{"compound": "Mn2GeSe4", "space_group": "I-42m", "system": "ε_[001] = -0.8%, uniaxial", "method": "DFT (LDA)", "net magnetization [μ_B/atom]": 0.0}
{"compound": "Eu2In6Cd", "space_group": "P-3m1", "method": "DFT-PBEsol", "net magnetization [μ_B/atom]": 1.6}
{"compound": "Cu3Co5", "space_group": "Pmm2", "system": "with the lattice vectors of Rh3Co5", "method": "DFT-r2SCAN", "net magnetization [μ_B/atom]": 1.2}
{"compound": "MnFeCo2Ge2", "space_group": "Pmc21", "method": "DFT (LDA)", "net magnetization [μ_B/atom]": 1.0}